Calculated properties

cubic InP (F-43m), oxygen replacing phosphorus complexed with carbon replacing phosphorus (O_P–C_P), charge 0, Cs symmetry, local vibrational mode: the 3rd highest of 6, mainly a stretch of In-C / DFT-r2SCAN (remark: the structure may be metastable in r2SCAN) / proportion of the vibrational mode's kinetic energy localised on the carbon of the defect: 0.94 / fraction of the mode's kinetic energy on one In atom 2.27 Å from the defect C atom: 0.03 / angle between ⟨111⟩ and the displacement of the defect C atom: 12 deg
2H-MoS2 (P6_3/mmc), vacant sulfur site complexed with nitrogen replacing sulfur (Va_S–N_S), 2H polytype, at the measured lattice, charge -1, C3v symmetry, local vibrational mode: the 2nd highest of 2 / DFT-r2SCAN (remark: may lie within the host's longitudinal optical band) / proportion of the vibrational mode's kinetic energy localised on the nitrogen of the defect: 0.41 / mode KE fraction on one Mo at 1.94 Å from defect N (max. of 3 values): 0.08 / squared amplitude of the normalized mass-weighted eigenvector on a Mo atom 1.94 Å from the defect N, 2nd largest of 3 such values: 0.08 / fraction of the mode's kinetic energy on a Mo atom 1.94 Å from the defect's N atom (3rd largest fraction among 3 such atoms): 0.08 / angle between the c axis and the displacement of the defect N atom: 0 deg
wurtzite BeO, hydrogen interstitial complexed with lithium replacing beryllium (H_i–Li_Be), charge 0, Cs symmetry, local vibrational mode: the only one, mainly a stretch of O-H / DFT-r2SCAN / proportion of the vibrational mode's kinetic energy localised on the hydrogen of the defect: 0.95 / fraction of the mode's kinetic energy on one O atom 0.96 Å from the defect H atom: 0.05 / angle between the c axis and the displacement of the defect H atom: 10 deg
3C-SiC, boron replacing silicon complexed with boron replacing silicon (B_Si–B_Si), 3C polytype, charge 0, Cs symmetry, local vibrational mode: the 3rd highest of 4, mostly of atoms other than the defect's B and B, in a phonon gap / DFT-r2SCAN / mode KE fraction on one C at 1.64 Å from defect B (max. of 3 values): 0.40 / squared amplitude of the normalized mass-weighted eigenvector on a C atom 1.64 Å from the defect B, 2nd largest of 3 such values: 0.24 / modal KE fraction on the defect B with the larger d_min(B–C): 0.06 / fraction of the mode's kinetic energy on a C atom 1.64 Å from the defect's B atom (3rd largest fraction among 3 such atoms): 0.04
hexagonal La2O3, native oxygen interstitial complexed with a native oxygen interstitial (O_i–O_i), charge -2, at a 6-fold site of O, C1 symmetry, local vibrational mode: the 2nd highest of 6, mostly of atoms other than the defect's O and O / DFT-r2SCAN / squared mass-weighted eigenvector weight on an O at 2.65 Å from the defect's O, largest of the 4 O atoms at that distance: 0.32 / fraction of the mode's kinetic energy on the 2nd-highest of the 4 O atoms 2.65 Å from the defect's O: 0.18 / fractional contribution to the mode kinetic energy from the greater contributor of 2 oxygen atoms 2.66 Å from the defect's oxygen: 0.13 / mode kinetic-energy share on an O at 2.65 Å from the defect O, the 3rd greatest among 4 such sites: 0.07 / fraction of the mode's kinetic energy on an O atom 2.66 Å from the defect O (smaller fraction of 2 such atoms): 0.04 / fraction of the mode's kinetic energy on the defect O atom nearest to La: 0.02
HfZrO4 (Pc), vacant oxygen site complexed with silicon replacing hafnium (Va_O–Si_Hf), polar orthorhombic phase, Hf and Zr in alternate (001) planes, charge +2, at a 3-fold site of O, C1 symmetry, local vibrational mode: the 2nd highest of 2 / DFT-r2SCAN (remark: may lie within the host's longitudinal optical band) / proportion of the vibrational mode's kinetic energy localised on the silicon of the defect: 0.34 / fraction of the mode's kinetic energy on one O atom 1.68 Å from the defect Si atom: 0.24 / fraction of the mode's kinetic energy on one O atom 1.69 Å from the defect Si atom: 0.12 / fraction of the mode's kinetic energy on one O atom 1.70 Å from the defect Si atom: 0.07
cubic GaAs, lithium interstitial complexed with gallium on the arsenic site (Li_i–Ga_As), charge -1, C3v symmetry, local vibrational mode: the 2nd highest of 3, 2-fold degenerate / DFT-r2SCAN / proportion of the vibrational mode's kinetic energy localised on the lithium of the defect: 0.85 / proportion of the vibrational mode's kinetic energy carried by an As neighbour 2.55 Å away from the Li of the defect (greatest share of 3 such neighbours): 0.03 / proportion of the vibrational mode's kinetic energy carried by an As neighbour 2.55 Å away from the Li of the defect (2nd greatest share of 3 such neighbours): 0.03 / mode kinetic energy fraction on As at 2.55 Å from the defect Li atom (3rd highest value among 3 such neighbors): 0.03
B3 AlAs, oxygen replacing arsenic complexed with carbon replacing arsenic (O_As–C_As), charge 0, Cs symmetry, local vibrational mode: the highest of 12 found about its light atoms, mainly a stretch of Al-C / DFT-r2SCAN (remark: further local modes may be missing) / proportion of the vibrational mode's kinetic energy localised on the carbon of the defect: 0.80 / fraction of the mode's kinetic energy on one Al atom 1.95 Å from the defect C atom: 0.17 / angle between ⟨111⟩ and the displacement of the defect C atom: 27 deg
cubic BAs (F-43m), silicon replacing boron complexed with carbon replacing arsenic (Si_B–C_As), charge 0, C3v symmetry, local vibrational mode: the 7th highest of 9, 2-fold degenerate, in a phonon gap / DFT-r2SCAN / proportion of the vibrational mode's kinetic energy carried by an As neighbour 2.33 Å away from the Si of the defect (2nd greatest share of 3 such neighbours): 0.04 / mode kinetic energy fraction on As at 2.33 Å from the defect Si atom (3rd highest value among 3 such neighbors): 0.04
wurtzite AlN (P63mc), interstitial N next to interstitial N, charge -2, Cs symmetry, local vibrational mode: the highest of 2 / DFT-r2SCAN / share of the mode's kinetic energy on the defect's N with the shorter distance to its nearest N: 0.62 / fractional contribution to the kinetic energy of the mode from one nitrogen atom located 1.52 Å from the defect nitrogen: 0.24 / fraction of the mode's kinetic energy on one Al atom 1.77 Å from the defect N atom: 0.10 / c-axis angle of the motion of the defect N with the shorter nearest N–N separation: 81 deg
sphalerite ZnSe, lithium replacing zinc (Li_Zn), charge -1, Td symmetry, local vibrational mode: the only one, 3-fold degenerate / DFT-r2SCAN / proportion of the vibrational mode's kinetic energy localised on the lithium of the defect: 0.94
B4 ZnO, sulfur replacing oxygen complexed with copper replacing zinc (S_O–Cu_Zn), charge +2, C1 symmetry, local vibrational mode: the highest of 3 found about its light atoms, mainly a stretch of O-S / DFT-r2SCAN / fraction of the mode's kinetic energy on one O atom 1.66 Å from the defect S atom: 0.66 / proportion of the vibrational mode's kinetic energy localised on the sulfur of the defect: 0.30 / angle between the c axis and the displacement of the defect S atom: 84 deg
tungstenite (WS2) (P6_3/mmc), hydrogen interstitial complexed with chlorine replacing sulfur (H_i–Cl_S), 2H polytype, at the measured lattice, charge 0, Cs symmetry, local vibrational mode: the 3rd highest of 6, a bend or wag of H across its bonds to W and Cl / DFT-r2SCAN / proportion of the vibrational mode's kinetic energy localised on the hydrogen of the defect: 0.91 / fraction of the mode's kinetic energy on a W atom 1.62 Å from the defect's H atom: 0.04 / angle between the c axis and the displacement of the defect H atom: 88 deg
ferroelectric orthorhombic HfO2, hydrogen interstitial complexed with a vacant oxygen site (H_i–Va_O), charge -1, at a 4-fold site of O, C1 symmetry, local vibrational mode: the highest of 3 / DFT-r2SCAN / proportion of the vibrational mode's kinetic energy localised on the hydrogen of the defect: 0.99
wurtzite GaN (P6_3mc), phosphorus replacing nitrogen complexed with boron replacing gallium (P_N–B_Ga), charge 0, Cs symmetry, local vibrational mode: the 3rd highest of 7, mostly of atoms other than the defect's B, in a phonon gap / DFT-r2SCAN / proportion of the vibrational mode's kinetic energy localised on the boron of the defect: 0.05
zinc-blende CdTe, phosphorus replacing tellurium complexed with phosphorus replacing tellurium (P_Te–P_Te), charge +1, C2v symmetry, local vibrational mode: the 2nd highest of 5, shared by the defect's P and P / DFT-r2SCAN / KE(P)/KE(mode) for one of the defect's two P atoms: 0.47 / fraction of the mode's kinetic energy on the other of the two defect P atoms: 0.47 / angle between ⟨110⟩ and the displacement of one of the two P atoms in the defect: 0 deg
bixbyite In2O3 (Ia-3), Si on In's site next to interstitial O, charge +2, C1 symmetry, local vibrational mode: the highest of 5, mainly a stretch of O-O / DFT-r2SCAN / proportion of the vibrational mode's kinetic energy localised on the oxygen of the defect: 0.52 / fractional contribution to the kinetic energy of the mode from one oxygen atom located 1.37 Å from the defect oxygen: 0.45 / angle between ⟨111⟩ and the displacement of the defect O atom: 17 deg
β-Ga2O3 (C2/m), Li on Ga's site next to Si on Ga's site, charge +1, at a 4-fold site of Ga, C1 symmetry, local vibrational mode: the highest of 3, mainly a stretch of O-Si / DFT-r2SCAN / fraction of the mode's kinetic energy on one O atom 1.60 Å from the defect Si atom: 0.60 / proportion of the vibrational mode's kinetic energy localised on the silicon of the defect: 0.37
HfSiO4 (I41/amd), F on O's site next to P on Si's site, charge -4, C1 symmetry, local vibrational mode: the 2nd highest of 3, mostly of atoms other than the defect's P and F, in a phonon gap / DFT-r2SCAN (remark: may lie within the host's longitudinal optical band) / squared amplitude of the normalised mass-weighted eigenvector on a nearby O atom (4th largest value among 4 such atoms): 0.03 / fraction of the mode's kinetic energy on one O atom 1.67 Å from the defect P atom: 0.02
anatase TiO2 (I41/amd), Al on Ti's site next to N on O's site, charge +4, C1 symmetry, local vibrational mode: the 4th highest of 4, mostly of atoms other than the defect's N and Al / DFT-r2SCAN (remark: the structure may be metastable in r2SCAN; may lie within the host's longitudinal optical band) / fraction of the mode's kinetic energy on one O atom 1.74 Å from the defect Al atom: 0.45 / proportion of the vibrational mode's kinetic energy localised on the aluminum of the defect: 0.08 / fraction of the mode's kinetic energy on a nearby O atom: 0.07 / fraction of the mode's kinetic energy on one O atom 1.82 Å from the defect Al atom: 0.04
beta-Si3N4 (P6_3/m), silicon on the nitrogen site complexed with magnesium replacing silicon (Si_N–Mg_Si), charge -1, C1 symmetry, local vibrational mode: the 2nd highest of 6, mostly of atoms other than the defect's Mg / DFT-r2SCAN (remark: the structure may be metastable in r2SCAN) / proportion of the vibrational mode's kinetic energy carried by an N neighbour 1.92 Å away from the Mg of the defect (greater share of 2 such neighbours): 0.62 / fraction of the mode's kinetic energy on a nearby Si atom (larger contribution of 2 such atoms): 0.09 / mode kinetic energy fraction on N at 1.92 Å from the defect Mg atom (lower value of 2 such neighbors): 0.08 / fraction of the mode's kinetic energy on a nearby Si atom (smaller contribution of 2 such atoms): 0.06 / fraction of the mode's kinetic energy on one N atom 1.94 Å from the defect Mg atom: 0.04
rhombohedral LaAlO3 (R-3c), Hf on Al's site next to interstitial H, charge 0, C1 symmetry, local vibrational mode: the 2nd highest of 3 found about its light atoms / DFT-r2SCAN / proportion of the vibrational mode's kinetic energy localised on the hydrogen of the defect: 0.98 / angle between the c axis and the displacement of the defect H atom: 60 deg
cubic Y2O3 (Ia-3), hydrogen interstitial complexed with germanium replacing yttrium (H_i–Ge_Y), charge 0, C1 symmetry, local vibrational mode: the 3rd highest of 3, a bend or wag of H across its bond to O / DFT-r2SCAN / proportion of the vibrational mode's kinetic energy localised on the hydrogen of the defect: 0.90 / fraction of the mode's kinetic energy on one O atom 1.00 Å from the defect H atom: 0.06 / angle between ⟨110⟩ and the displacement of the defect H atom: 14 deg
monoclinic ZrO2, silicon replacing zirconium complexed with germanium replacing zirconium (Si_Zr–Ge_Zr), charge 0, C1 symmetry, local vibrational mode: the 2nd highest of 2, mainly a stretch of O-Si / DFT-r2SCAN / fraction of the mode's kinetic energy on one O atom 1.65 Å from the defect Si atom: 0.58 / proportion of the vibrational mode's kinetic energy localised on the silicon of the defect: 0.28 / fraction of the mode's kinetic energy on one O atom 1.71 Å from the defect Si atom: 0.04
diamond-cubic Ge (Fd-3m), carbon-vacancy complex (Va_Ge–C_Ge), at the measured lattice, charge -3, C3v symmetry, local vibrational mode: the only one, 2-fold degenerate / DFT-r2SCAN / proportion of the vibrational mode's kinetic energy localised on the carbon of the defect: 0.93 / mode KE fraction on one Ge at 1.98 Å from defect C (max. of 3 values): 0.02 / squared amplitude of the normalized mass-weighted eigenvector on a Ge atom 1.98 Å from the defect C, 2nd largest of 3 such values: 0.02 / fraction of the mode's kinetic energy on a Ge atom 1.98 Å from the defect's C atom (3rd largest fraction among 3 such atoms): 0.02
sinoite (Si2N2O), boron replacing silicon (B_Si), charge +1, C1 symmetry, local vibrational mode: the highest of 3, in a phonon gap / DFT-r2SCAN / fraction of the mode's kinetic energy on one N atom 1.59 Å from the defect B atom: 0.33 / fraction of the mode's kinetic energy on one N atom 1.64 Å from the defect B atom: 0.20 / proportion of the vibrational mode's kinetic energy localised on the boron of the defect: 0.19 / fraction of the mode's kinetic energy on one N atom 1.58 Å from the defect B atom: 0.06
tetragonal GeO2, hydrogen interstitial complexed with aluminum replacing germanium (H_i–Al_Ge), charge 0, C1 symmetry, local vibrational mode: the 4th highest of 4, in a phonon gap / DFT-r2SCAN (remark: may lie within the host's longitudinal optical band) / fraction of the mode's kinetic energy on one O atom 1.89 Å from the defect Al atom: 0.02 / angle between the c axis and the displacement of the defect Al atom: 27 deg
cubic Sc2O3 (Ia-3), nitrogen replacing oxygen complexed with fluorine replacing oxygen (N_O–F_O), charge 0, C1 symmetry, local vibrational mode: the only one, mainly a stretch of Sc-N / DFT-r2SCAN (remark: may lie within the host's longitudinal optical band) / proportion of the vibrational mode's kinetic energy localised on the nitrogen of the defect: 0.57 / fraction of the mode's kinetic energy on a Sc atom 2.03 Å from the defect's N atom: 0.04 / angle between ⟨111⟩ and the displacement of the defect N atom: 9 deg
c-BN, native boron interstitial (B_i), charge 0, C2v symmetry, local vibrational mode: the highest of 3, mainly a stretch of N-B / DFT-r2SCAN / proportion of the vibrational mode's kinetic energy localised on the boron of the defect: 0.54 / fraction of the mode's kinetic energy on one N atom 1.27 Å from the defect B atom: 0.45 / angle between ⟨100⟩ and the displacement of the defect B atom: 0 deg